Simulation summary

At the DFT (r2SCAN) level, Bi<sub>2</sub>O<sub>2</sub>Se in I4/mmm, no. 139 (ε_[100] = +0.5%, uniaxial) (remark: without LO-TO splitting) shows an ω<sub>max</sub>(Γ) of 432 1/cm.
According to DFT-PBEsol, vanadium cobalt silicide (VCoSi) in F-43m, no. 216 (+1.6% equibiaxial strain in (001)) (remark: without LO-TO splitting) has an ω<sub>max</sub>(Γ) of 374 1/cm.
At the SevenNet-0 (machine-learned potential) level, GeSi<sub>2</sub>Sn in Cc, no. 9 (ε_[001] = -2%, uniaxial) (remark: without LO-TO splitting) shows an ω<sub>max</sub>(Γ) of 438 1/cm.
At the DFT (r2SCAN) level, calcium silver cadmium silicide (CaAgCdSi<sub>2</sub>) in I-4m2, no. 119 (remark: without LO-TO splitting) shows an ω<sub>max</sub>(Γ) of 467 1/cm.